{"compound": "CoPd", "space_group": "Cmmm", "method": "MACE-MPA-0 (machine-learned potential)", "mean atomic volume [A^3/atom]": 13}
{"compound": "Pd₃Co₃Si₂Ge", "space_group": "Pm", "method": "PBEsol", "mean atomic volume [A^3/atom]": 13}
{"compound": "Sc₂O₃", "space_group": "R3m", "system": "-1.2% uniaxial strain along [11-20]", "method": "r2SCAN", "hole effective mass mh* harmonically averaged over directions [m0]": 0.996}
{"compound": "Mo₄Se₃Te₅", "space_group": "P3m1", "system": "+3.38% shear strain between [1-100] and [0001]", "method": "rev-vdW-DF2", "mean NN distance [Å]": 2.639, "distance from selenium to the closest atom in its first coordination shell [Å]": 2.559, "first-shell Se bond distance (max.) [Å]": 2.564}